| formula | system | theory | remark | E$_t$ − E$_v$ (+1/0), GaAs [eV] | (+1/0) charge transition level below the CBM of GaAs [eV] | (+1/0) charge transition level above the a-Al$_2$O$_3$ VBM [eV] | (+1/0) charge transition level below the CBM of amorphous Al$_2$O$_3$ [eV] |
|---|---|---|---|---|---|---|---|
| missing Ga atom near the Al$_2$O$_3$/Ga-terminated GaAs(001) interface | 0.8 Å into the GaAs from interface 1, the upper cation-terminated (001) face of GaAs against Al$_2$O$_3$, site bonded to 2 As + 2 O | hybrid DFT (HSE06) | one site in one model; a metastable level; includes a wider rearrangement of the stack; not converged with the cell's size; this method missed its lab check | 0.56 | 0.69 | 3.32 | 2.12 |